Calculated properties

We ran r2SCAN+rVV10 on the (001) facet of tetragonal La₂SbN in P4/nmm, No. 129 (outermost layer La, subsurface Sb) and found that its γ_surf is 0.5 J/m². When the (10-11) facet of trigonal SrBi₂O₆ in P-31m, No. 162 (outermost layer O, subsurface O and Bi) is calculated with r²SCAN, the γ_surf is 0.8 J/m². We ran r²SCAN on the (001) facet of orthorhombic LaAuOSe in Cmme, No. 67 (outermost layer a half-occupied layer of Au, subsurface Se) and found that its γ_surf is 0.4 J/m². When the (10-11) facet of hexagonal BaGa₄O₇ in P6₃/m, No. 176 (outermost layer O, subsurface O and Ga) is calculated with r²SCAN, the γ_surf is 1.2 J/m². When the (110) facet of cubic La₂Rh₆B in Fm-3m, No. 225 (outermost layer a half-occupied layer of Rh, subsurface La₂Rh₂B) is calculated with r²SCAN, the γ_surf is 1.6 J/m². When the (100) surface of B19 TiPd in Pmma (ending in TiPd over TiPd) is calculated with r²SCAN, the γ_surf is 1.8 J/m². When the (110) facet of zinc-blende gallium nitride in F-43m, No. 216 (outermost layer GaN, subsurface GaN) is calculated with r²SCAN, the γ_surf is 2.0 J/m². We ran r²SCAN on the (110) facet of Heusler YPd₂Bi (outermost layer YPd₂Bi, subsurface YPd₂Bi) and found that its γ_surf is 0.9 J/m². When the (010) facet of monoclinic SrBiO₃ (outermost layer O, subsurface O and SrO) is calculated with r²SCAN, the γ_surf is 0.8 J/m². When the (0001) surface of Li16Ta2ON8 in R-3 (ending in 3 Li over 3 N) is calculated with r²SCAN, the γ_surf is 0.7 J/m². When the (111) surface of YRh2 in Fd-3m (ending in half a plane of Rh over Y) is calculated with r²SCAN, the γ_surf is 1.9 J/m². When the (100) facet of orthorhombic tin monosulfide in Pnma, No. 62 (outermost layer Sn, subsurface S) is calculated with r2SCAN+rVV10, the γ_surf is 0.3 J/m². We ran r2SCAN+rVV10 on the (0001) facet of hexagonal K₅AuP₂ in P6₃/mmc, No. 194 (outermost layer K, subsurface P) and found that its γ_surf is 0.3 J/m². We ran r²SCAN on the (100) facet of lacunar spinel GaV₄S₈ in F-43m, No. 216 (outermost layer 4 S, subsurface 2 V) and found that its γ_surf is 0.4 J/m². We ran r2SCAN+U on the (110) facet of monoclinic Ba₂CoSi₂O₇ in C2/c, No. 15 (outermost layer O, subsurface O and Si) and found that its γ_surf is 0.7 J/m². When the (110) facet of tetragonal Mg₂CoIr₅B₂ in P4/mbm, No. 127 (outermost layer a half-occupied layer of Co, subsurface MgIr₂) is calculated with r²SCAN, the γ_surf is 2.2 J/m². When the (110) facet of FeSi-type PdAl (outermost layer Pd, subsurface PdAl) is calculated with r²SCAN, the γ_surf is 1.9 J/m². When the (0001) facet of rhombohedral Ba₂Ni₂Ge in R-3m, No. 166 (outermost layer Ba, subsurface Ni) is calculated with r2SCAN+rVV10, the γ_surf is 0.4 J/m². We ran r²SCAN on the (001) facet of monoclinic NbNi₄P₁₆ in C2/c, No. 15 (outermost layer a half-occupied layer of Nb, subsurface P) and found that its γ_surf is 1.1 J/m². We ran r2SCAN+rVV10 on the (001) facet of monoclinic C₂H₈Cl₂CuN₄ in C2/c, No. 15 (outermost layer H (out of H₃N), subsurface a half-occupied layer of H, a half-occupied layer of C₂H₄, a half-occupied layer of H, CN, Cl, H₂N (out of H₃N) and HN) and found that its γ_surf is 0.2 J/m². When the (102) facet of tetragonal ordered Cd₀.₇₅Zn₀.₂₅Te in I-42m, No. 121 (outermost layer Te, subsurface Cd₃ZnTe₂) is calculated with r2SCAN+rVV10, the γ_surf is 0.4 J/m². We ran r²SCAN on the (001) facet of mullite-type Bi₂Ga₄O₉ (outermost layer a half-occupied layer of Bi₂O₂, subsurface 2 O) and found that its γ_surf is 0.8 J/m². When the (010) facet of orthorhombic Zn₂SiO₅ in Imm2, No. 44 (outermost layer 2 O, subsurface 2 Zn) is calculated with r²SCAN, the γ_surf is 1.0 J/m². We ran r²SCAN on the (110) surface of Mg2SnO4 in P4122 (ending in half a plane of Mg over MgO2) and found that its γ_surf is 1.4 J/m².